Simulation summary

With HSE06, we obtain for Na migration by the interstitial mechanism in zinc-blende InP (space group F-43m) (path: the lowest for long-range travel, charge +1) (remark: the same calculation in r2SCAN missed its lab check) a lowest principal value of the migration dipole tensor, P_saddle − ⟨P_ground⟩ with the ground state averaged over its orientations (positive when it dilates the lattice) of -3.1 eV, an intermediate principal value of the saddle-point elastic dipole tensor relative to the orientation-averaged ground state (positive = expansive) of 3.5 eV and a largest principal value of the saddle-point elastic dipole tensor relative to the orientationally averaged ground-state dipole tensor (positive for lattice expansion) of 3.5 eV.